{"formula": "spinel CuS4Zr2", "case": "(111) facet, terminated by Zr over Cu and, on the other side, terminated by Cu over 4 S", "xc": "r²SCAN", "mean surface energy [J/m²]": 0.84, "mean tensile surface stress averaged over directions [N/m]": -1.1}
{"formula": "MnSn4Te5", "sg": "No. 79", "case": "(100) facet, terminated by Sn over Te, from the bulk band edges", "xc": "HSE06", "ionization energy [eV]": 4.3}
{"formula": "C20H26O16Zn2", "sg": "No. 2", "case": "(1-10) facet, terminated by O (out of ZnC3HO2) over H, C, O, ZnC3HO (out of ZnC3HO2) and CO, from the bulk band edges", "xc": "r²SCAN+rVV10", "ionization energy [eV]": 6.1}
{"formula": "CuGaS0.208Se1.792", "sg": "I-42d", "case": "random alloy", "xc": "r²SCAN", "mixing energy [meV/atom]": 2.6, "interaction parameter [eV per shared site]": 0.056, "density [g/cm³]": 5.45, "volume above Vegard's law [%]": 0.0}